First-principles data

r2SCAN+rVV10 predicts that 4H-aluminum nitride has a LTC in the direction of easiest heat flow at 300 K from the phonon Boltzmann equation at the r2SCAN level of 265.70 W/m-K.